Calculated properties

4H-SiC with SiO₂ films on its polar faces (model 4), C atom (bonded to 1 H at 1.09 Å and 3 C at 1.63 to 1.65 Å; bonded to the added H; 0.9 Å into the 4H-SiC from the interface at the Si face (0001) of 4H-SiC) at a regular C-C bond with added 2 H (charge +2; 0.1 Å into the 4H-SiC from the interface at the Si face (0001) of 4H-SiC) in a stack by HSE06 (remark: one small model of the interface; a bond of the stack has broken; the named bond stays whole, and another breaks) -> q_C (IAO, ground state) -0.09 e